Calculated properties

HSE06+D3 run on body-centered cubic Ar, at 2 GPa finished: lattice constant a = 3.969 angstrom, ρ = 2.122 g cm⁻³, ⟨dNN⟩ = 3.437 angstrom, shortest bond length from Ar to its first coordination sphere = 3.437 angstrom, largest Ar–ligand distance in the first coordination shell = 3.437 angstrom, relative volume variation = -26.99 % [experimental value: Ar (solid, Fm-3m) at ambient pressure: density = 1.622 g/cm³ (solid at melting point)]
DFT (PBEsol) run on NdSb2O4Cl in P4/mmm, no. 123 finished: magnetic moment = 0.37 Bohr magnetons per atom
PBEsol+SOC run on Na2ScTiO4 in P2/m, +2.4% biaxial strain in the (001) plane finished: electronic density of states near the Fermi level (within about 0.2 eV) = 0.377 states/eV per atom, maximum local spin moment = 0.778 Bohr magnetons, largest orbital moment magnitude on any atom = 0.031 Bohr magnetons
r2SCAN+D3(BJ) run on XeC2O4F2 in C2/m, no. 12, at 0.5 GPa finished: calculated bandgap = 3.99 eV
DFT (PBEsol) run on Al6AsN5 in P31m, no. 157 finished: electron band mass = 0.26 m_0
DFT (PBEsol) run on NiAg2Mn2O6 in R-3, no. 148 (remark: not the ground state) finished: formation energy per atom = -1.09 eV/atom
MACE-MPA-0 (machine-learned potential) run on La2ScLuO6 in Pm, no. 6 finished: bulk elastic modulus = 85 GPa
r2SCAN meta-GGA run on GaAl3AsSb3 in P3m1, -1% biaxial strain in the (10-10) plane finished: total energy per atom referenced to zero strain = 2.223 meV per atom, half-trace of the in-plane stress tensor (compression negative) = -1.257 GPa
rVV10 run on LuFeC2 in P4/nmm, no. 129 finished: cell volume per atom = 11.1 A^3/atom
r2SCAN+D3(BJ) run on Hg4Se3S in Cm, no. 8 finished: hole effective mass (harmonic mean over directions) = 0.711 m_0, median optical transition energy = 4.362 eV, energy difference ΔE with respect to the Pm ordered configuration = 0.326 meV per atom
PET-OMat-S (machine-learned potential) run on TaCoNiAl in F-43m finished: lowest ω_opt(Γ) (< 0 if imaginary) = 109.9 1/cm
OFR2 run on MoPt4S6Se4 in P3m1 finished: electronic density of states near the Fermi level (within about 0.4 eV) = 0.247 states/eV per atom
DFT (PBEsol) run on Ba5ZnCd5 in Amm2, no. 38, (001) plane strained biaxially by +2%, remaining dimensions unchanged finished: calculated bandgap = 0.00 eV
DFT (PBEsol) run on CoRh2Se4 in C2/m, no. 12, shear strain of +3.6% between the [001] and [010] directions finished: electronic density of states near the Fermi level (within about 0.2 eV) = 0.694 states/eV per atom, spin polarization P close to the Fermi level = -16.50 %, maximum local spin moment = 0.550 Bohr magnetons, total energy per atom referenced to zero strain = 3.096 meV per atom, tangential stress = 1.601 GPa
PBEsol+U run on Cu2P2O7 in P2_1/c, no. 14 finished: maximum local spin moment = 0.725 Bohr magnetons
r2SCAN+rVV10 run on La2RhIn8 in P4/mmm, no. 123 finished: electronic density of states near the Fermi level (within about 0.4 eV) = 0.395 states/eV per atom